Q: What does r2SCAN with spin–orbit coupling give for n-type carriers in MgH4C4O6 [C2/c, #15]?
A: The peak τ-scaled power factor σS²/τ at 300 K is 14 ×10¹⁰ W/(m K² s), the peak τ-scaled power factor σS²/τ at 600 K is 17 ×10¹⁰ W/(m K² s) and the peak τ-scaled power factor σS²/τ at 900 K is 17 ×10¹⁰ W/(m K² s).